First-principles data

## sodium bismuth disulfide(010) slab (Fdd2, no. 43), slab thickness = 5.8 Å
GGA-PBEsol results
mean NN distance: 2.606 angstrom
slab thickness between the outermost nuclei: 3.279 angstrom
min. internuclear distance: 2.514 angstrom

## PtCoO2 delafossite(11-20) slab, slab thickness = 8.4 Å
GGA-PBEsol results
mean NN distance: 1.889 angstrom
slab thickness between the outermost nuclei: 7.002 angstrom
min. internuclear distance: 1.836 angstrom

## Ir2SbAsS2(001) slab (P2_1, no. 4), slab thickness = 5.9 Å
GGA-PBEsol results
mean NN distance: 2.351 angstrom
slab thickness between the outermost nuclei: 4.606 angstrom
min. internuclear distance: 2.280 angstrom

## GaAlN2, film with its surfaces parallel to the (100) planes, thickness ≈ 10 Å, indexed as {11-20} in the underlying hexagonal cell, In substituted for the outermost Al
GGA-PBE results
mean NN distance: 1.915 angstrom
geometric thickness (center to center of the outermost atoms): 8.304 angstrom
nearest-neighbor distance between a substituted site and the rest of the film: 2.104 angstrom

## zhangpeishanite (BaFCl), (100) slab, slab thickness = 8.9 Å
GGA-PBE results
mean NN distance: 2.762 angstrom
slab thickness between the outermost nuclei: 6.691 angstrom
min. internuclear distance: 2.542 angstrom

## T2-MgAl2C2 (P-3m1), (10-11) surface, 10.5 Å film
r²SCAN results
mean NN distance: 2.072 angstrom
slab thickness between the outermost nuclei: 9.105 angstrom
min. internuclear distance: 1.959 angstrom

## Si2CGe(11-20) slab (P3m1, no. 156), slab thickness = 8.6 Å
GGA-PBEsol results
mean NN distance: 2.062 angstrom
slab thickness between the outermost nuclei: 8.745 angstrom
min. internuclear distance: 1.761 angstrom

## Cu2Sb-type manganese aluminum germanide(100) slab, slab thickness = 3.8 Å
GGA-PBEsol results
mean NN distance: 2.490 angstrom
slab thickness between the outermost nuclei: 2.641 angstrom
min. internuclear distance: 2.485 angstrom

## Heusler ScCu2In(110) slab (Fm-3m, no. 225), slab thickness = 4.5 Å
GGA-PBEsol results
mean NN distance: 2.658 angstrom
slab thickness between the outermost nuclei: 2.285 angstrom
min. internuclear distance: 2.635 angstrom

## W4Mo(100) slab (C2/m, no. 12), slab thickness = 12.9 Å
GGA-PBEsol results
mean NN distance: 2.622 angstrom
slab thickness between the outermost nuclei: 11.20 angstrom
min. internuclear distance: 2.511 angstrom

## β-brass (CuZn) (Pm-3m, no. 221), (110) slab, slab thickness = 10.3 Å
GGA-PBEsol results
mean NN distance: 2.499 angstrom
slab thickness between the outermost nuclei: 8.463 angstrom
min. internuclear distance: 2.473 angstrom

## In3GaN4(010) slab (Cm, no. 8), slab thickness = 3.4 Å
GGA-PBEsol results
mean NN distance: 1.945 angstrom
slab thickness between the outermost nuclei: 2.773 angstrom
min. internuclear distance: 1.830 angstrom

## SrAuBi(11-20) slab (P6_3/mmc, no. 194), slab thickness = 7.3 Å
GGA-PBE results
mean NN distance: 2.964 angstrom
slab thickness between the outermost nuclei: 5.526 angstrom
min. internuclear distance: 2.765 angstrom

## IrCo3Ru2 (P-3m1), (10-10) surface, 9.1 Å film
GGA-PBEsol results
mean NN distance: 2.458 angstrom
slab thickness between the outermost nuclei: 8.193 angstrom
min. internuclear distance: 2.375 angstrom

## HfTi2(100) slab (C2/m, no. 12), slab thickness = 9.7 Å
GGA-PBEsol results
mean NN distance: 2.743 angstrom
slab thickness between the outermost nuclei: 7.520 angstrom
min. internuclear distance: 2.651 angstrom

## α-quartz silicon dioxide(10-10) slab (P3_121, no. 152), slab thickness = 15.9 Å
GGA-PBE results
mean NN distance: 1.601 angstrom
slab thickness between the outermost nuclei: 14.92 angstrom
min. internuclear distance: 1.539 angstrom